Task: estimate the r2SCAN result for Cu₂AgAsTe₃S (space group Cm, no. 8).
Answer: average nearest-neighbor distance at the 4-coordinate Te site 2.643 Å

Q: What does PBEsol give for CdHgZn2Te4 (space group Pm) (-2.4% biaxial strain in the (001) plane)?
A: The me* is 0.05 m_0.